First-principles data

the gas-phase dissociative electron attachment e⁻ + Hf(MeCp)Me → HfMe + MeCp⁻ was studied in CCSD(T)//ωB97X-D3(BJ) (remark: not checked against measurements), where its minimum energy thermochemically required for the reaction at 0 K equals 2.64 eV.

(001)-oriented polar orthorhombic Hf0.5Zr0.5O2 (space group Pca2_1) between short-circuited (110)-oriented molybdenum electrodes (8 cation planes thick, ordered alloy, bcc Mo strained to fit the film, abrupt single-domain model, polarization counted from cubic fluorite, with Pt in place of the metal of the electrode's first plane at its top interface, polarized away from the top interface, planes counted from the interface that the polarization points away from) was studied in r2SCAN+rVV10 (remark: not checked against measurements; an electrode reconstructed), where its N(EF) in cation plane 1 equals 0.040 per eV per cation, its N(EF) in cation plane 2 equals 0.0027 per eV per cation, its N(EF) in cation plane 3 equals 0.00020 per eV per cation, its N(EF) in cation plane 4 equals 2.1e-05 per eV per cation, its N(EF) in cation plane 5 equals 4.2e-05 per eV per cation and its N(EF) in cation plane 6 equals 0.00055 per eV per cation.

Within r²SCAN, P substituting for Si at the coincidence interface of tetragonal WSi2(110) with N-terminated TiN(111) (most stable site, one solute atom per 0.71 nm², matched at 4:9 surface cells, rotated by 0.2°, TiN strained by 1.2% and 0.4%) (remark: an idealized interface, with no sites tried inside the TiN) is found to have a closest P-W separation at the solute atom of 2.41 angstrom, a closest P-Si separation at the solute atom of 2.52 angstrom, a Bader charge of the P solute of -0.83 e and a V_Voronoi of the P solute of 15.1 Å^3.

An ordered monolayer of the alkyne C8H6 (R-C≡CH → RCC* + ½ H2, R = phenyl) on clean Co(0001) (4.76 molecules per nm², 2 per cell) was studied in r2SCAN+rVV10 on rev-vdW-DF2 geometries (remark: this kind of calculation missed its lab check; such changes were mostly too negative), where its work function change upon coating equals -1.39 eV.

the unimolecular decomposition of isolated VCl3(NiPr2)⁺ to Cl and a rearranged VCl2(NiPr2)⁺ ion was studied in ωB97M-V//ωB97X-D3(BJ) (remark: not checked against measurements; the double hybrid and the other functionals disagree; a ground state's spin is unsure; the ion is at best metastable), where its dissociation energy D_0 equals 2.69 eV.

Within r2SCAN on HSE06 geometries, the S_O-Fe_Ga associate in beta-gallium oxide (charge 0, spin 5/2, on the O site with 3 Ga at a mean 1.91 Å and the Ga site with 6 O at a mean 2.00 Å, about C1 symmetry, nucleus: O with 3 Ga at 1.88 to 2.10 Å and 1 Fe at 2.10 Å, 2.1 Å from the atom with the most spin) (remark: in a test radical the isotropic part was over 25% off the all-electron value) is found to have an isotropic ¹⁷O hyperfine constant A_iso of -11.8 MHz and a ¹⁷O anisotropic HFCC A_aniso (A∥ = A_iso + 2A_aniso) of -3.32 MHz.

Within rev-vdW-DF2, the decomposition of AlH(CH3)2* to Al(CH3)2* + H* over Al/Sc-terminated Al3Sc(111) in the presence of coadsorbed CH3 (8.6 nm⁻²) (1.16 nm² cell) is found to have a breaking Al-H bond distance at the TS of 2.27 angstrom, an absolute value of the transition-state imaginary frequency, frozen slab of 538 1/cm, a net QTAIM charge on the adsorbate in the transition state of -0.62 e and a ΔZPE‡ (forward) of -0.05 eV.

Within PBEsol ΔSCF on r2SCAN+rVV10 geometries, an F atom (bonded to C; F-C 1.36 Å; one of 4 alike) of intact adsorbed hexafluorobutadiene on bare m-HfO2(-111) surface (coverage 0.76 per nm²) (remark: not checked against measurements; at best metastable, as a reacted form is lower) is found to have a F 1s chemical shift referenced to gas-phase C4F6, mean of 4 F bonded to C of -2.18 eV.

Within r²SCAN, iodine hopping between interstitial positions in IrAl (Pm-3m) (remark: not checked against measurements; the real crystal is probably full of vacancies, unlike this ideal one; the small cell strains the interstitial, raising its energy; the small cell strains the saddle, raising its energy) is found to have a migration barrier for 3D diffusion without ZPE correction of 1.25 eV and a zero-point-corrected energy barrier to three-dimensional migration of 1.25 eV.

the uncharged aqueous species [VF2(OH)(H2O)3] (octahedral, triplet) was studied in ωB97M-V/SMD//B3LYP-D4 with no outer waters, where its V IAO atomic charge equals 1.48 e, its mean IAO ligand charge ⟨q(F)⟩ equals -0.68 e, its IAO group charge averaged over the water ligands equals 0.14 e, its sum of IAO atomic charges over the OH ligand equals -0.53 e, its charge of the most positive hydrogen atom in the intrinsic atomic orbital basis equals 0.435 e and its unpaired spin population on the V atom equals 1.96.

Within RPBE, diffusion of the interstitial H along the coincidence interface of Si-terminated CoSi2(111) with Si-terminated 3C-SiC(111) (matched at 9:13 surface cells, rotated by 13.9°, SiC strained by 1.5% and 1.5%) (remark: the same calculation in r2SCAN missed its lab check; an idealized interface) is found to have a segregation energy referenced to the identical defect in bulk CoSi2 (negative values favor segregation) of -1.05 eV.

Within r²SCAN, an O atom (bonded to 3 Ga; 3.04 Å from the defect) at an O vacancy holding one H (charge +1; as H on metal; the missing O was bonded to 1 In and 3 Ga; nearest metals Ga at 1.9 Å, Ga at 2.1 Å, Ga at 2.5 Å, In at 2.5 Å and Ga at 3.2 Å) in amorphous In-Ga-Zn-O (In:Ga:Zn = 1:4:1) (remark: such values missed their lab check; a learned potential made the glass) is found to have a C_Q(¹⁷O) of 6.15 MHz and an EFG asymmetry parameter η of 0.12.

Within RPBE-D3//r2SCAN+rVV10, InMe3 adsorbed on Si(111), with one F on each top Si atom (coverage 0.87 per nm², intact) (remark: not checked against measurements; an idealized termination) is found to have an electronic adsorption energy ΔE_ads, exothermic negative of -0.30 eV.

the reaction Ir(CH2CHCHCH2)(Cp)* → Ir(Cp)* + CH2CHCHCH2* on Ir(111) precovered with 5.6 NH per nm² (1.61 nm² cell) was studied in optB88-vdW//rev-vdW-DF2 (remark: the same calculation in rev-vdW-DF2 missed its lab check on clean surfaces' barriers; the layer has a lower arrangement that the search missed; counts from the reactant's rearranged layer; the top may be too high, as its layer is in a higher form than the reactant's; the search may have missed a lower arrangement of the layer; DFT didn't follow the whole path), where its transition-state energy referenced to the vapour-phase reactant equals 1.22 eV.

The point defect Cu_Si in 4H-silicon carbide (4H polytype, hexagonal (h) Si site, charge -2, 1 unpaired electron) was studied in r²SCAN (remark: rough, as its electronic state depends on the k-points), where its radial distance R of the 2 nearest C atoms from Cu equals 2.01 angstrom, its d(Cu–C) for the 3rd nearest C atom equals 2.02 angstrom and its d(Cu–C) for the 4th nearest C atom equals 2.04 angstrom.

The point defect Vac_Ti in anatase (titanium dioxide) (net spin 1 μB at charge -1 and 0 μB at charge -2, in a metastable form at charge -2) was studied in HSE06 (remark: one charge is never the lowest (negative U); such barriers missed their lab check, and real ones can be far lower), where its classical activation energy for electron capture at charge -1, from the CC diagram equals 0.01 eV and its Marcus barrier for conduction-band electron capture by the -1 charge state equals 0.01 eV.

the gas-phase dissociation Te(NH2)(NEt2) → Te(NH2) + NEt2 was studied in PBE0-D3(BJ)//ωB97X-D3(BJ) (remark: not checked against measurements), where its BDE at 0 K equals 1.73 eV.

Within harmonic transition-state theory on r2SCAN+rVV10//rev-vdW-DF2, the reaction Al(C2H5)3F* → Al(C2H5)2F* + C2H5* on Al/Ru-terminated RuAl(110) (remark: the same calculation in rev-vdW-DF2 missed its lab check on barriers; the slab's lower magnetic state isn't used) is found to have a log10 kb (s⁻¹ per site, unit coverages) at 300 °C of 6.4.

An O atom (bonded to 1 In, 1 Ga and 1 Zn; to 2 In, 1 Ga and 1 Zn without the defect; 3.13 Å from the defect) at interstitial H (charge -1; as a hydroxyl; nearest metals Zn at 2.6 Å, Zn at 2.7 Å, In at 2.7 Å, Ga at 3.0 Å and Zn at 3.2 Å) in amorphous In-Ga-Zn-O (In:Ga:Zn = 2:1:2) was studied in HSE06 on r2SCAN geometries (remark: such values missed their lab check; a learned potential made the glass; it may ionize in a larger cell; metals trap two of the electrons, and in HSE06 such forms are almost never as stable as charge +1; includes a lasting rearrangement of the glass), where its C_Q(¹⁷O) equals 3.57 MHz.

Within ωB97X-D3(BJ), an intermediate species formed as RuCl2(CO)3 and N2H4 undergo gas-phase protonolysis to Ru(NH2NH)Cl(CO)3 and HCl (singlet, whose only reacting bonds are the old H-N and the new Ru-N) is found to have an entropy change from the isolated reactants at 298 K and 1 bar of -191.0 J/(mol K), a Cl–H distance for the extra bond between the two reactants of 2.05 angstrom, a MBO of the extra Cl–H bond between the two reactants of 0.23 and a net charge of the first reactant fragment from Hirshfeld population analysis of -0.33 e.

Me-amd loss from adsorbed Al(Me-amd)I2 on Al-terminated NiAl(100), giving adsorbed AlI2 and adsorbed Me-amd (Me-amd: N,N'-dimethylacetamidinate) was studied in optB88-vdW//rev-vdW-DF2 (remark: the same calculation in rev-vdW-DF2 missed its lab check; the surface itself rearranges; only an estimate, as no saddle converged; further bonds break past the saddle), where its transition-state energy referenced to the vapour-phase reactant equals -2.79 eV.

Within r²SCAN, InAlP2:Si (space group P-4m2) with Si substituting 6.25% of P, [Si_P] = 1.4×10²¹ cm⁻³ (ordered alloy, periodic array of neutral dopants, at the undoped r2SCAN lattice, no spin-orbit coupling) (remark: not checked against measurements) is found to have a distance of EF below the VB edge (undoped host, equal number of holes, jellium countercharge) of 0.294 eV.

Within r2SCAN with HSE06 band edges, the point defect P_Mg in ordered Mg0.25Zn0.75Se (P-43m) (an ordered alloy) (remark: a further charge may be stable) is found to have a most positive stable charge of 3 e and a lower end of the stable charge-state range of -1 e.

Within optB88-vdW//rev-vdW-DF2, the reaction SiCl2F* → SiCl2* + F* on Co/Si-terminated CoSi2(110) (remark: the same calculation in rev-vdW-DF2 missed its lab check) is found to have an ETS − EIS, with the adsorbed reactant as initial state of 0.46 eV.